First-principles data

compound, case, method, remark, base-10 logarithm of the forward reaction rate constant in s⁻¹ at 200 °C, base-10 logarithm of the forward reaction rate constant in s⁻¹ at 300 °C, base-10 logarithm of the forward reaction rate constant in s⁻¹ at 400 °C
reaction Ir(MeCp)(chd)* → Ir(cyclo[C(CH2)CHCHCHCH])(chd)* + H* on Ir(211) precovered with 7.7 CO per nm², "1.82 nm² cell, chd: 1,3-cyclohexadiene", harmonic transition-state theory on r2SCAN+rVV10//rev-vdW-DF2, "the same calculation in rev-vdW-DF2 missed its lab check on clean surfaces' barriers; an adsorbate's ring lies on the surface, and has nearly left its metal; may be too fast, as any rise to the separated fragments isn't counted", 9.1, 9.7, 10.1
formation of OOH* and H* from H2O2* on the Rh(111) slab with Cp preadsorbed at a surface density of 1.9 nm⁻², surface cell area 1.57 nm², harmonic transition-state theory on optB88-vdW//rev-vdW-DF2, "the same calculation in rev-vdW-DF2 missed its lab check on clean surfaces' barriers; may be too fast, as any rise to the separated fragments isn't counted; a reactant or product has no intact minimum; further bonds break past the saddle", 8.7, 9.5, 10.0
Ru(C2H5)Cp(CO)2* → Ru(CH3CH)Cp(CO)2* + H* on Ru(10-15) with 8.9 co-adsorbed CO per nm², surface cell area 1.69 nm², harmonic transition-state theory on optB88-vdW//rev-vdW-DF2, "the same calculation in rev-vdW-DF2 missed its lab check on clean surfaces' barriers; may be too fast, as any rise to the separated fragments isn't counted", 12.4, 12.5, 12.5
reaction Mo(PhMe)2* → Mo(cyclo[C(CH2)CHCHCHCHCH])(PhMe)* + H* on Mo(110) precovered with 1.1 PhMe per nm², surface cell area 1.75 nm², harmonic transition-state theory on RPBE//rev-vdW-DF2, "the barrier may be far too high, as the path may not begin at the reactant's lowest pose; may be too fast, as any rise to the separated fragments isn't counted; the reactant is unbound in this method, so this means little", 8.5, 9.3, 9.9